Calculated properties

formula	space group	case	theory	remark	result	experiment
elpasolite Cs2NaLaCl6	Fm-3m	-	DFT (PBEsol)	-	a-axis length 10.91 angstrom; ρ 3.279 g/cc; avg. NN distance r_NN 2.947 angstrom; mean Cl–neighbor distance (2 nearest neighbors) 2.727 angstrom	a = 10.992 Å (elpasolite (cubic K2NaAlF6 type), powder X-ray diffraction); Cs2NaLaCl6 (elpasolite, Fm-3m): density 3.26 g/cm³ (single crystal, Ce-doped)
Cu3In	I4/mmm	-	DFT-LDA	doubtful: it includes the strain energy of another functional's geometry	E_form 0.0 eV per atom	-
TiCuAl	I4mm	point defect Ag_Cu, 1/9 substitution	r2SCAN+rVV10	-	DOS near E_F (about ±0.4 eV) 0.642 states/eV per atom	-
Zr3AlN2	P63/mmc	-	DFT (PBEsol)	-	DOS near E_F (about ±0.4 eV) 0.453 states/eV per atom	-
ZrIrAs	P31m	neutral point defect V_As (next to 3 Ir and 6 Zr), relative to the pure elements, supercell of 27 atoms	HSE06 hybrid DFT	doubtful: it includes the strain energy of another functional's geometry	defect formation enthalpy ΔH_f 2.8 eV	-
Zn8SSeTe6	Pmm2	neutral point defect Te_i, 32-site supercell	r2SCAN meta-GGA	-	theoretical max. energy gap near E_F 1.708 eV; theoretical highest occupied to lowest unoccupied eigenvalue gap 1.708 eV	-
copper selenophosphate (Cu3PSe4)	P-43m	neutral point defect V_Se, 32-site supercell	DFT-LDA	-	DOS near E_F (about ±0.4 eV) 0.325 states/eV per atom	-
Ru2AlSi	P4/mmm	-	r2SCAN meta-GGA	-	E_form -0.8 eV per atom	-
Cd2SnPbAs2Sb2	C2	-	PET-MAD-S 1.6 (machine-learned potential)	-	average volume per atom 32 Å3/atom	-
Mn2FeCoAl2	P4mm	-	DFT (PBEsol)	-	average volume per atom 11 Å3/atom	-
Ca4Cu	Pm-3m	point defect Au_Cu, 1/8 substitution	HSE06 hybrid DFT	doubtful: it includes the strain energy of another functional's geometry	substitutional energy -1.5 eV	-
Pd4AuCu	P4/mmm	(1 1 0) surface, film thickness 11.7 Å	r2SCAN+SOC	-	work function φ 5.1 eV	-